Calculations on Tb(SeO₃)F (P2₁/m) with TASK (remark: 4f levels left out) yield a calculated E_g^dir − E_g (TASK) of 0.12 eV.

With TASK, we obtain for potassium dititanate (C2/m) a calculated E_g^dir − E_g (TASK) of 0.01 eV.

With TASK, we obtain for MgHgSi₂P₄ (I-4) a calculated E_g^dir − E_g (TASK) of 0.04 eV.

Calculations on Rb₄AuO₄ (I4/m) with TASK yield a calculated E_g^dir − E_g (TASK) of 0.02 eV.

Calculations on ordered Ba₀.₅Sr₀.₅O (R-3m) with TASK yield a calculated E_g^dir − E_g (TASK) of 0.00 eV.

Calculations on rhombohedral tricalcium silicate (R3m) with TASK yield a calculated E_g^dir − E_g (TASK) of 0.00 eV.

With TASK, we obtain for ordered Sc₀.₂₅Al₀.₇₅N (Cm) a calculated E_g^dir − E_g (TASK) of 0.10 eV.

With TASK, we obtain for Ac3InSe6 (Cmc21) a calculated E_g^dir − E_g (TASK) of 0.23 eV.

Calculations on wolframite-type magnesium tungstate with TASK yield a calculated E_g^dir − E_g (TASK) of 0.07 eV.

With TASK, we obtain for Ga₂GeSe (I-42d) a calculated E_g^dir − E_g (TASK) of 0.00 eV.

Calculations on sodium trititanate (P2₁/m) with TASK yield a calculated E_g^dir − E_g (TASK) of 0.00 eV.

Calculations on Y₂MgSe₄ (Fd-3m) with TASK yield a calculated E_g^dir − E_g (TASK) of 0.00 eV.

With TASK, we obtain for La₄Ti₃O₁₂ (R-3) a calculated E_g^dir − E_g (TASK) of 0.00 eV.

Calculations on NaLaPdO₃ (C2/m) with TASK yield a calculated E_g^dir − E_g (TASK) of 0.48 eV.

Calculations on Ag₂GaBS₄ (I-4) with TASK yield a calculated E_g^dir − E_g (TASK) of 0.14 eV.

With TASK, we obtain for Ca3AlN3 (P21/c) a calculated E_g^dir − E_g (TASK) of 0.06 eV.